monoclinic gallium oxide, Li incorporated on the Ga sublattice next to an O vacancy, 4 O around the Ga site (mean 1.84 Å) and 3 Ga around the O site (mean 1.91 Å), M = 2 μ_B for charge +2, 1 μ_B for charge +1
functional: DD-r²SCAN
remark: from an extrapolated curve; such barriers missed their lab check, and real ones can be far lower
classical capture barrier from the configuration-coordinate curves (electron capture at charge +2): 1.14 eV

H3PO4-induced splitting of YF2(H2O)-OY(OH)2(H2O) (Y2O3 model cluster) at its Y–O bond under aqueous conditions, 3 additional explicit waters, etchant concentration 1 mol/L, via initial coordination of the entering group to the metal
functional: r²SCAN-D4/SMD//B3LYP-D4
remark: this method missed its lab check; in ωB97M-V/SMD it lies below a neighboring minimum, so is no barrier from that side; includes the metal's uptake of water; the metal may hold too few waters; forms with a further bridge, which can be much lower, were left out
Gibbs energy of the third transition state relative to the separated reactants (Y-O breaks, 25 °C): -144.1 kJ/mol

aluminum nitride, Ca incorporated on the Al sublattice, charge 0, spin 1/2, about Cs symmetry, nucleus: Al with 4 N at 1.88 to 1.90 Å, 3.28 Å from the atom with the most spin, mean of 2 alike
functional: r²SCAN on HSE06 geometries
quadrupole coupling eQVzz/h of ²⁷Al: 2.47 MHz
net spin on the atom (in its Voronoi cell): -0.001 electrons

amorphous In-Ga oxide (In:Ga = 1:5), hydroxyl's O at an O vacancy holding two H (charge +2)
functional: HSE06 ΔSCF on r²SCAN geometries
remark: a learned potential made the glass; some sites include a lasting rearrangement of the glass
scatter (1σ) of the core-level O 1s binding-energy shift (over 9 sites): 0.46 eV

SiH3N(CH3)2 adsorbate on Ni/Si-terminated NiSi(111) with a preadsorbed iPr-dad density of 0.6 nm⁻², 1.54 nm² cell, iPr-dad: 1,4-diisopropyl-1,4-diazabutadiene
functional: rev-vdW-DF2
remark: an adsorbed state may be short-lived
shortest bond from adsorbate N to surface Si: 1.89 Å
shortest bond from adsorbate Si to surface Si: 2.40 Å
shortest bond from adsorbate Si to surface Ni: 2.50 Å
shortest bond from adsorbate H to surface Ni: 1.58 Å
C-N bond length within the adsorbate: 1.48 Å
N-Si bond length within the adsorbate: 2.18 Å

reaction Ru(CH3C(O)CHC(CH2)O)(acac)2* → Ru(acac)2* + CH3C(O)CHC(CH2)O* on Al/Ru-terminated RuAl(110), acac: acetylacetonate
functional: RPBE//rev-vdW-DF2
remark: a much lower path may exist; the saddle is mainly another motion than the bond's breaking
activation barrier from the adsorbed reactant: 1.51 eV

c-boron arsenide, Fe incorporated on the B sublattice, total magnetization (μB): 5 for q = 0, 4 for q = -1
functional: HSE
remark: the spin is unsure; such barriers missed their lab check, and real ones can be far lower
classical capture barrier from the configuration-coordinate curves (hole capture at charge -1): 1.44 eV
Marcus capture barrier (hole capture at charge -1): 1.58 eV

anatase TiO2 (I41/amd), Mg on Ti's site, net spin 2 μB at charge +2 and 1 μB at charge +1
functional: HSE
remark: the same atoms are lower as another defect; the host itself traps this carrier about as well
transition level above valence band (+2/+1): 0.59 eV
transition level below conduction band (+2/+1): 3.08 eV

rhodium silicide (Pnma), La incorporated on the Rh sublattice
functional: PBEsol on r²SCAN geometries
remark: not checked against measurements
solution energy (against bulk La and bulk Rh): 3.52 eV

MoO2(acac)2* → MoO(acac)2* + O* step on the (110) facet of Mo with a preadsorbed Al layer of 14.3 per nm², 1.75 nm² cell, acac: acetylacetonate
functional: harmonic transition-state theory on optB88-vdW//rev-vdW-DF2
remark: the same calculation in rev-vdW-DF2 missed its lab check on clean surfaces' barriers; no saddle, as the path falls straight to the products; may be too fast, as any rise to the separated fragments isn't counted
log10 of the forward rate constant in s⁻¹ (200 °C): 11.5
log10 of the forward rate constant in s⁻¹ (300 °C): 11.8
log10 of the forward rate constant in s⁻¹ (400 °C): 12.0
log10 of the reaction probability per collision from the gas (300 °C): 0.0

the aqueous cleavage of the Ge-Ge bond of Ge(OGeH3)(GeH3)2-GeH3 (a cluster model of germanium under its native oxide) by water, 3 further explicit waters, in pure water, associative path
functional: ωB97M-V/SMD//B3LYP-D4
remark: this method missed its lab check
electronic energy of the reactant complex relative to the separated reactants: -38.9 kJ/mol
electronic energy of the first transition state relative to the separated reactants (Ge-O forms and H transfer): 85.5 kJ/mol
electronic energy of the first intermediate relative to the separated reactants (adduct): 83.1 kJ/mol
electronic energy of the second transition state relative to the separated reactants (Ge-Ge breaks): 90.3 kJ/mol
electronic energy of the second intermediate relative to the separated reactants (with the bond broken and a new group on the center): 86.0 kJ/mol
electronic energy of the third transition state relative to the separated reactants (H transfer): 93.5 kJ/mol

monoclinic hafnium oxide, Sc incorporated on the Hf sublattice next to an O vacancy, O site in a shell of 4 Hf, mean radius 2.20 Å, charge states -1 and -2 with net moments of 0 μB and 1 μB respectively
functional: DD-r²SCAN
remark: the pair isn't bound at some charges; such values missed their lab check
vertical photoionization energy (electron release from charge -2): 1.31 eV

magnesium oxide, B incorporated on the Mg sublattice, total magnetization (μB): 0 for q = +1, 1 for q = 0
functional: HSE
remark: from an extrapolated curve; such values missed their lab check
relaxation energy (charge 0, from the geometry of charge +1): 1.83 eV
Huang Rhys factor (charge 0, from the geometry of charge +1): 23

β-Si3N4(0001) surface with 6.0 NH2/nm² and 6.0 NH/nm², reaction N-ZrCl(NH2)2* + NH3 → N-Zr(NH2)3* + HCl (co-reactant's ligand exchange; following N-H* + ZrCl4 → N-ZrCl3* + HCl and then N-ZrCl3* + NH3 → N-ZrCl2(NH2)* + HCl and then N-ZrCl2(NH2)* + NH3 → N-ZrCl(NH2)2* + HCl; the grafted Zr is bonded to one N and three NH2 of the surface), simulation cell of area 1.50 nm²
functional: transition-state theory on rev-vdW-DF2//r²SCAN+rVV10
remark: r2SCAN+rVV10 missed its lab check on barriers; the products lie above the transition state
log10 of the rate of crossing the barrier in s⁻¹ (from the gas at 1 Torr, per free site, 100 °C): -2.7
log10 of the rate of crossing the barrier in s⁻¹ (from the gas at 1 Torr, per free site, 200 °C): -1.6
log10 of the rate of crossing the barrier in s⁻¹ (from the gas at 1 Torr, per free site, 300 °C): -0.8
log10 of the rate of crossing the barrier in s⁻¹ (from the gas at 1 Torr, per free site, 400 °C): -0.3
log10 of the rate constant of crossing the barrier in s⁻¹ (from the adsorbed state, 100 °C): 1.4
log10 of the rate constant of crossing the barrier in s⁻¹ (from the adsorbed state, 200 °C): 3.6

Mg at the symmetric (11-22)[1-100] tilt GB in Ru (hcp), substitutional solute on the Ru site, 4.23 atoms nm⁻²
functional: PBEsol + Landauer transport
remark: the same calculation in r2SCAN missed its lab check on pure metals' clean boundaries; may not be converged
specific resistance added to the clean boundary's: 0.255 fΩ m²
specific resistance: 0.648 fΩ m²
mean electron reflection probability: 52.0 %
Landauer conductance per area: 0.8024 ×10¹⁵ S/m²

amorphous In-Ga-Zn-O (In:Ga:Zn = 2:1:3), Zn atom (bonded to 4 O; 2.69 Å from the defect) at an O vacancy holding one H (charge -1; as H on metal; the missing O was bonded to 1 In, 1 Ga and 1 Zn; nearest metals Zn at 1.7 Å, Ga at 1.7 Å, In at 2.3 Å, In at 2.8 Å and Zn at 3.2 Å)
functional: r²SCAN
remark: not checked against measurements; a learned potential made the glass; it may ionize in a larger cell; metals trap two of the electrons, and in HSE06 such forms are almost never as stable as charge +1; without the cell's charged background, about 0.2 eV higher per unit of positive charge; with the core hole its sign may differ
initial-state Zn 1s binding-energy shift (relative to its element's mean in the defect-free film): -0.17 eV
initial-state Zn 1s binding-energy shift (relative to the same atom without the defect): -0.26 eV

the gas-phase protolysis WH2Cp2 + CH3C(O)OH → WH(CH3C(O)O)Cp2 + H2
functional: PW6B95-D3(BJ)//ωB97X-D3(BJ)
remark: the same calculation in ωB97M-V missed its lab check on activation energies
activation enthalpy at 298 K (from separated reactants, singlet path): 149.9 kJ/mol

α-cristobalite SiO2(101) with 4.9 single silanols per nm², reaction O-H* + Co(MeCp)2 → O-Co(MeCp)* + MeCpH (first ligand exchange), 1.63 nm² cell
functional: r²SCAN+rVV10
remark: not checked against measurements; its electronic state is in doubt
reaction energy (from the separated reactants to the separated products): 0.91 eV
reaction energy (from the separated reactants to the separated products, at the best site found): 0.55 eV
desorption energy of the gaseous product: 0.72 eV

interstitial O near SiO2 on the (0001) and (000-1) faces of 4H-SiC, 2.0 Å into the amorphous SiO2 from interface 2, the C face, (000-1), of 4H-SiC against SiO2, bonded to 1 O + 1 Si at charge 0, bonded to 2 Si at charge -2
functional: HSE
remark: one site in one model
net spin moment (charge state 0): 0.00 μB
length of the O atom's shortest bond, to O (charge state 0): 1.449 Å
intrinsic atomic orbital (IAO) charge of the O atom (charge state 0): -0.46 e

zirconia (P2_1/c), baddeleyite lattice, a < b < c, β = 99°, stretched along [100], other σij = 0
functional: r²SCAN
remark: this method missed its lab check; the functionals may not fail in the same way
ratio of the ideal strength to the Young's modulus: 0.121

a-Ga-Zn-O (cation ratio Ga:Zn = 1:2), O atom (bonded to 1 Ga and 3 Zn at 1.89 to 2.29 Å), no defects, quench #4
functional: LAK on r²SCAN geometries
remark: such values missed their lab check; a learned potential made the glass
quadrupole coupling C_Q of ¹⁷O: 2.83 MHz

tantalum-doped rutile GeO2 (P42/mnm), 6.25% Ge-site substitution, 2.2×10²¹ cm⁻³, periodic dopants in charge state q = 0, undoped lattice parameters from r2SCAN, w/o SOC
functional: LAK on r²SCAN geometries
remark: not checked against measurements
shift of the valence band edge on doping (aligned at the host's cores): -0.037 eV
spectral weight kept by the valence band edge: 99 %
share of the valence band edge on Ta: 0.1 %
spin splitting of the valence band edge (minority minus majority): 0.000 eV

Si(100)-(2×1) surface made up of H–Si–Si–NH2 dimers with all NH2 groups on one side of the row, band of the scissor of NH2 bonded to Si (2 modes per cell) at the reacting site before the step N-H* + Hf(NEtMe)4 → N-Hf(NEtMe)3* + HNEtMe, simulation cell of 1.2 nm²
functional: rev-vdW-DF2
harmonic wavenumber (intensity-weighted mean): 1525 cm-1

Ru2Al3 (I4/mmm), Ar trapped at a vacancy of Ru
functional: PBEsol on rescaled r²SCAN geometries
remark: not checked against measurements; the small cell strains the interstitial, raising its energy
log10 of the vacancies per host atom needed to trap half of the Ar (100 °C): -67.0
log10 of the vacancies per host atom needed to trap half of the Ar (400 °C): -37.5
log10 of the vacancies per host atom needed to trap half of the Ar (800 °C): -23.9

Nb2O5 glass, reaction Nb-O + HF → Nb-F + H-O of one molecule with one Nb-O bond, for one representative 1.83 Å Nb–O bond, attacked Nb coordinated by 5 O, leaving O by 2 Nb, Nb–O–Nb angle 136°
functional: r²SCAN+rVV10
remark: this method missed its lab check on reaction energies; a learned potential made the glass; other bonds change too; the search is unsure in glasses with a metal; the attacked bond doesn't fully break
reaction energy (from the free gas and the empty glass, negative if favourable): -0.53 eV

OH⁻-mediated Si–Ge bond scission in the SiGe model cluster SiH2(GeH3)-GeH3 in water, plus 6 explicit H2O, etchant conc. 1 M, proceeding associatively
functional: ωB97M-V/SMD//B3LYP-D4
remark: this method missed its lab check
Gibbs energy of the product complex relative to the separated reactants (25 °C): -59.5 kJ/mol

amorphous In-Ga-Zn-O (In:Ga:Zn = 5:1:6), In atom (bonded to 6 O at 2.03 to 2.35 Å), no defects, quench #5
functional: LAK on r²SCAN geometries
remark: such values missed their lab check, which had only other elements; a learned potential made the glass
quadrupole coupling C_Q of ¹¹⁵In: -215 MHz

an O vacancy with added H near the interface of HfO2/SiO2 on Si(001) (model 2), 1.0 Å into the amorphous SiO2 from interface 1, the upper (001) face of Si against SiO2
functional: r²SCAN
remark: one site in one model; this method missed its lab check
Si-H bond length (charge state 0): 1.466 Å
harmonic Si-H stretch wavenumber (charge state 0): 2271 cm-1
anharmonic Si-H stretch wavenumber (charge state 0): 2199 cm-1
harmonic Si-D stretch wavenumber (charge state 0): 1634 cm-1
anharmonic Si-D stretch wavenumber (charge state 0): 1596 cm-1

gallium phosphide, S incorporated on the P sublattice next to a P vacancy, lowest-energy state along the hop path
functional: GGA-PBEsol
remark: a rival form or path lies close; not checked against measurements
relaxation volume (charge -2, Fermi level at the valence band top): -12.1 Å³
relaxation volume (charge -2, Fermi level at the conduction band bottom): -5.3 Å³

gallium nitride, Li incorporated on the Ga sublattice next to S incorporated on the N sublattice, charge +1, spin 1, about Cs symmetry, nucleus: Ga with 4 N at 1.92 to 1.98 Å, 1.98 Å from the atom with the most spin, mean of 2 alike
functional: r²SCAN on HSE06 geometries
quadrupole coupling eQVzz/h of ⁶⁹Ga: 19.5 MHz
net spin on the atom (in its Voronoi cell): -0.002 electrons

hydroxylated hexagonal La2O3(0001) with a surface OH concentration of 10.0 × 10¹⁴ cm⁻², Ta atom (in C8H24N4Ta; bonded to 4 N, and to 2 O of the surface) of the adsorbed product of the step O-H* + Ta(NMe2)5 → O-Ta(NMe2)4* + HNMe2, at a coverage of 0.83/nm²
functional: PBEsol ΔSCF on r²SCAN+rVV10 geometries
remark: not checked against measurements; one of several forms of this termination; the surface is metastable, as it has a lower form; the product may have lower forms; a little less sure, as it converged slowly; less sure for a transition metal in a compound
core-level Ta 4f7/2 binding-energy shift (relative to Ta bonded to 5 N in gaseous Ta(NMe2)5): -1.05 eV

bare bixbyite In2O3(111), etch step *In + *OH + HF(g) → *In-F + H2O(g) (HF turning OH into H2O; once the site has reacted with 1 HF), 1.78 nm² cell
functional: transition-state theory on HSE06-D3(BJ)//r²SCAN+rVV10
remark: not checked against measurements; the barrier may be largely the molecule's release from another site
log10 of the rate of crossing the barrier in s⁻¹ (from the gas at 1 Torr, per free site, 600 °C): 3.2
log10 of the rate constant of crossing the barrier in s⁻¹ (from the adsorbed state, 25 °C): -7.7
log10 of the rate constant of crossing the barrier in s⁻¹ (from the adsorbed state, 250 °C): 1.7
log10 of the rate constant of crossing the barrier in s⁻¹ (from the adsorbed state, 600 °C): 6.8